freestanding (110)-oriented monoclinic HfO₂ (P21/c) thin film with a thickness of 7 cation layers, bare surfaces | PBEsol on r2SCAN+rVV10 geometries (remark: not checked against measurements) | surface energy γ (mean of both faces): 1.73 J m⁻² | energy measured from that of the bulk P21/c monoclinic structure: 582.5 meV per cation | vacuum-level difference ΔE_vac between the two sides (absolute value): 0.07 eV
slab model of the orthorhombic Pbcn ZrO₂ (111) surface (free-standing, 5 cation layers), indices w.r.t. 5.0×5.6×5.2 Å cell, O swapped for 2 F on both sides, 2× per side per 48 Å² | PBEsol on r2SCAN+rVV10 geometries (remark: not checked against measurements; the Pbcn crystal isn't quite a minimum) | surface energy γ (mean of both faces, relative to the crystal and free HF and H2O at 0 K): -0.26 J m⁻² | ΔE vs. bulk m-phase (P21/c) and free HF and H₂O at 0 K: 81.0 meV per cation | E(products) − E(reactants) per O replaced by 2 F when the clean slab reacts with HF and liberates H₂O: -2.259 eV | vacuum-level difference ΔE_vac between the two sides (absolute value): 0.00 eV
freestanding (100)-oriented monoclinic Hf₀.₅Zr₀.₅O₂ (P21/c) thin film with a thickness of 6 cation layers, 27 Å² in-plane cell with alternate Hf and Zr layers, 2 O replaced by 2 × 2 F at each of the two surfaces | r2SCAN+rVV10 (remark: not checked against measurements) | surface energy γ (mean of both faces, relative to the crystal and free HF and H2O at 0 K): -0.86 J m⁻² | ΔE vs. bulk m-phase (P21/c) and free HF and H₂O at 0 K: -245.1 meV per cation | E(products) − E(reactants) per O replaced by 2 F when the clean slab reacts with HF and liberates H₂O: -2.503 eV | vacuum-level difference ΔE_vac between the two sides (absolute value): 0.00 eV | ionisation energy change ΔIE from the bare film (bulk band-edge reference, two-face average): -0.19 eV